Calculations on the gas-phase dissociative ionization e⁻ + Nb(NtBu)H2 → Nb(NtBu)H + H⁺ + 2 e⁻ with ωB97M-V//ωB97X-D3(BJ) (remark: not checked against measurements) yield a thermochemical threshold Eth(0 K) of 16.46 eV.

With CCSD(T)//ωB97X-D3(BJ), we obtain for the gas-phase dissociative ionization e⁻ + AlH(vinyl) → AlH⁺ + C2H3 + 2 e⁻ (remark: not checked against measurements) a thermochemical threshold Eth(0 K) of 10.58 eV.

Calculations on the reaction WF4(OH)(g) + e⁻ → WF4(g) + OH⁺(g) + 2e⁻ with ωB97M-V//ωB97X-D3(BJ) (remark: not checked against measurements) yield a thermochemical threshold Eth(0 K) of 16.87 eV.

With ωB97M-V//ωB97X-D3(BJ), we obtain for the gas-phase ion-pair formation e⁻ + CdO → Cd⁺ + O⁻ + e⁻ (remark: not checked against measurements; spin-contaminated; the neutral has a lower form) a thermochemical threshold Eth(0 K) of 8.16 eV.

With r2SCAN-D4//ωB97X-D3(BJ), we obtain for the gas-phase ion-pair formation e⁻ + Ni(iPr-amd) → Ni⁻ + iPr-amd⁺ (rearranged) + e⁻ (iPr-amd: N,N'-diisopropylacetamidinato) (remark: not checked against measurements) a thermochemical threshold Eth(0 K) of 7.92 eV.

Calculations on the electron-induced heterolytic cleavage SiHClBr → SiClBr⁺ + H⁻ in the gas phase with CCSD(T)//ωB97X-D3(BJ) (remark: not checked against measurements) yield a thermochemical threshold Eth(0 K) of 10.71 eV.

Calculations on dissociative electron attachment to gas-phase LaCl2Br yielding Br⁻ and LaCl2 with PBE0-D3(BJ)//ωB97X-D3(BJ) (remark: not checked against measurements) yield a thermochemical threshold Eth(0 K) of 1.36 eV.

Calculations on the ionizing collision of an electron with a free WF4 molecule producing WF3 + F⁺ + 2e with PBE0-D3(BJ)//ωB97X-D3(BJ) (remark: not checked against measurements; a ground state's spin is unsure) yield a thermochemical threshold Eth(0 K) of 22.63 eV.

With B2GP-PLYP-D3(BJ)//ωB97X-D3(BJ), we obtain for electron-impact ion-pair formation from gas-phase GeH(CF3) yielding GeH⁺ and CF3⁻ (remark: not checked against measurements) a thermochemical threshold Eth(0 K) of 8.72 eV.

With r2SCAN-D4//ωB97X-D3(BJ), we obtain for the gas-phase dissociative ionization e⁻ + H2O → OH⁺ + H + 2 e⁻ (remark: not checked against measurements) a thermochemical threshold Eth(0 K) of 17.86 eV.

With CCSD(T)//ωB97X-D3(BJ), we obtain for the gas-phase dissociative electron attachment e⁻ + SiCl(NHMe) → SiCl⁻ + NHMe (remark: not checked against measurements) a thermochemical threshold Eth(0 K) of 3.08 eV.

With r2SCAN-D4//ωB97X-D3(BJ), we obtain for dissociative electron attachment to gas-phase WOCl4 yielding Cl⁻ and WOCl3 (remark: not checked against measurements) a thermochemical threshold Eth(0 K) of -0.42 eV.

Calculations on the gas-phase dissociative electron attachment e⁻ + InCl(NEtMe) → In(NEtMe)⁻ + Cl with CCSD(T)//ωB97X-D3(BJ) (remark: not checked against measurements) yield a thermochemical threshold Eth(0 K) of 2.19 eV.

With PBE0-D3(BJ)//ωB97X-D3(BJ), we obtain for dissociative electron attachment to gas-phase PO(OH) yielding O⁻ and P(OH) (remark: not checked against measurements) a thermochemical threshold Eth(0 K) of 5.47 eV.

Calculations on the VO⁻ + OH channel of dissociative attachment to VO(OH) in the gas phase with r2SCAN-D4//ωB97X-D3(BJ) (remark: not checked against measurements) yield a thermochemical threshold Eth(0 K) of 3.40 eV.

With B2GP-PLYP-D3(BJ)//ωB97X-D3(BJ), we obtain for the gas-phase dissociative electron attachment e⁻ + Mo(EtCp)(CO)(NO) → Mo(EtCp)(NO)⁻ + CO (remark: not checked against measurements; the double hybrid and the other functionals disagree; spin-contaminated) a thermochemical threshold Eth(0 K) of 1.78 eV.